{"formula": "CmCd3O4", "sg": "#221", "xc": "WC", "remark": "doubtful: it includes the strain energy of another functional's geometry", "formation energy with respect to the Fm-3m phases of curium monoxide and CdO [meV/atom]": -64.27}